Task: estimate the transition-state theory with Eckart tunneling on ωB97M-V//ωB97X-D3(BJ) result for the gas-phase ligand exchange Rh(CH2CHCH2)3 + Al(CH3)2Cl → Rh(CH2CHCH2)2Cl + Al(CH2CHCH2)(CH3)2 (remark: not checked against measurements; in ωB97M-V at 300 °C it's limited by the products' separation, so only an upper bound).
Answer: log10 of the per-collision reaction probability at 100 °C in the high-pressure limit -14.9, log10 of the per-collision reaction probability at 200 °C in the high-pressure limit -11.5, log10 of the per-collision reaction probability at 300 °C in the high-pressure limit -9.3 and log10 of the per-collision reaction probability at 400 °C in the high-pressure limit -8.4

Q: What does scalar-relativistic MP2 give for an isolated pair of neutral As and Pt atoms (lowest electronic state found, classical scattering by the repulsive part of the potential, by centre-of-mass energy) (remark: not checked against measurements)?
A: The momentum-transfer cross section at 100 eV is 4.71 Å², the momentum-transfer cross section at 300 eV is 3.13 Å², the momentum-transfer cross section at 1000 eV is 1.77 Å² and the momentum-transfer cross section at 3000 eV is 0.984 Å².